DFT results

| crystal | space group | case | method | remark | result |
|---|---|---|---|---|---|
| amorphous SiO2 with 4.1 F per nm² | - | reaction RuO4 → RuO4 (which only trades O with the surface, and is left with no bond to it), 1.45 nm² cell, gas at 10 Pa | transition-state theory on optB88-vdW//r2SCAN+rVV10 | r2SCAN+rVV10 missed its lab check on sticking probabilities; one patch of a glass that a learned potential made; the slab has a lower form; with estimated vibrations | Arrhenius activation energy of the reaction from the adsorbed state (250 °C) 2.35 eV; log10 of the rate constant of the reaction from the adsorbed state in s⁻¹ (250 °C) -11.5; log10 of the reaction probability per collision (250 °C) -21.9 |
| GaInO4Zn | R3m | substitutional antimony impurity at the indium site (Sb_In), orientationally averaged, ordered configuration, 1×10²⁰ cm⁻³ defects in the +2 charge state, without scattering by free carriers | PBEsol (partly with r2SCAN force constants) + T-matrix and Boltzmann transport | the same calculation in r2SCAN missed its lab check on dopants that give free carriers; the real, disordered material conducts heat much less well | lattice thermal conductivity at 300 K (with only the defect's mass change) 23.2 W/(m K) |
| clean m-HfO2(-111) | - | surface Hf atom (bonded to 6 O, and to O of the adsorbate; 1.3 Å below the adsorbate-free surface's top heavy atom; one of 2 alike) beside reacted acetylacetone (enol) (split into C5H7O2 (on Hf) and H (on O)), coverage = 0.76/nm2 | HSE06 ΔSCF on r2SCAN+rVV10 geometries | its lab check passed, but had no case like this; its calibration, in a metal, may not carry over; other products may be lower; less sure for a transition metal in a compound | core-level Hf 4f7/2 binding energy (from the vacuum level of the adsorbate-free surface, calibrated to one measured line) 21.65 eV |
| clean Ru(0001) surface | - | triethylaluminium adsorbed on a full inhibitor layer of aniline (bound by aniline → C6H6N* + ½ H2; 1.9 per nm²), less one molecule per cell,, slab cell with a surface area of 1.57 nm² | optB88-vdW//r2SCAN+rVV10 | not checked against measurements | molecular adsorption energy (negative if bound) -2.16 eV |
| clean Mo(110) surface | - | N atom (bonded to 2 C and Ti) of intact adsorbed Ti(NMe2)4, coverage = 0.89/nm2 | r2SCAN ΔSCF on r2SCAN+rVV10 geometries | its lab check passed, but had no case like this; the hole is probably overscreened in this small cell; a charge-transfer final state, so the main line may lie higher | core-level N 1s binding energy (from the Fermi level, calibrated to one measured line) 398.02 eV |